Calculations on Cu(Me-amd) adsorbed on Al/Cu-terminated θ-CuAl2(101) (Me-amd: N,N'-dimethylacetamidinate) with detailed balance with unit sticking on r2SCAN+rVV10//rev-vdW-DF2 (remark: the same calculation in rev-vdW-DF2 missed its lab check on binding energies) yield a base-10 logarithm of the desorption rate constant in s⁻¹ at 200 °C of -37.6, a base-10 logarithm of the desorption rate constant in s⁻¹ at 300 °C of -27.7 and a base-10 logarithm of the desorption rate constant in s⁻¹ at 400 °C of -20.8.
With detailed balance with unit sticking on optB88-vdW//rev-vdW-DF2, we obtain for Al(CH3CH(CH2)CH3)2(Me-amd) adsorbed on Al-terminated RuAl(100) (Me-amd: N,N'-dimethylacetamidinate) (remark: the same calculation in rev-vdW-DF2 missed its lab check on binding energies) a base-10 logarithm of the desorption rate constant in s⁻¹ at 200 °C of 0.4.
With detailed balance with unit sticking on r2SCAN+rVV10//rev-vdW-DF2, we obtain for AlCl3 adsorbed on Al-terminated Ni2Al3(10-11) (remark: the same calculation in rev-vdW-DF2 missed its lab check on binding energies) a base-10 logarithm of the desorption rate constant in s⁻¹ at 200 °C of -11.2, a base-10 logarithm of the desorption rate constant in s⁻¹ at 300 °C of -6.4 and a base-10 logarithm of the desorption rate constant in s⁻¹ at 400 °C of -3.1.